Computed values

With rSCAN, we obtain for wurtzite SiGe in P63mc a cell volume per atom of 21.4 Å³ per atom.
Calculations on ZnFe6Si in P4/mmm with PET-OMat-S (machine-learned potential) (remark: doubtful: it relaxed to a cell whose proportions differ from the given one's by over 8%) yield a cell volume per atom of 11.4 Å³ per atom.
Calculations on Al2Ga2B2Sb5P in C2 with MACE-MPA-0 (machine-learned potential) yield a cell volume per atom of 23.9 Å³ per atom.
Calculations on Be3Fe in P4/mmm with GGA-PBEsol (remark: not the ground state) yield a cell volume per atom of 8.3 Å³ per atom.
Calculations on SnNb2 in Fmmm with HSE06 hybrid DFT yield a cell volume per atom of 18.9 Å³ per atom.
Calculations on YLaIn4 in F-43m with DFT-LDA yield a cell volume per atom of 24.6 Å³ per atom.
With r2SCAN meta-GGA, we obtain for Mo3Ru2Ni in P-6m2 a cell volume per atom of 14.1 Å³ per atom.
With MS-PBEl, we obtain for Zr2NbMoN4 in Pmm2 a cell volume per atom of 11.2 Å³ per atom.
With GGA-PBEsol, we obtain for ZnCuYLa in P4mm a cell volume per atom of 22.4 Å³ per atom.
With PET-OMAD-S (machine-learned potential), we obtain for Ga3Al2N4P in R3m (+0.5% biaxial strain in the (10-10) plane) a cell volume per atom of 12.5 Å³ per atom.
Calculations on CdBeGe2As4 in I-4 with r2SCAN meta-GGA yield a cell volume per atom of 22.4 Å³ per atom.
Calculations on CuAuZr in I4mm with MS-B86bl yield a cell volume per atom of 16.9 Å³ per atom.